Simulation summary

| Crystal | Case | Method | Remark | Average bulk-referenced IP of the two surfaces [eV] |
|---|---|---|---|---|
| free-standing (110) slab of monoclinic (P21/c) HfO₂ with 8 cation layers | uncapped, biaxial strain: +3% | HSE06 on r2SCAN+rVV10 geometries | this method missed its lab check; the k-mesh can miss a band edge | 6.79 |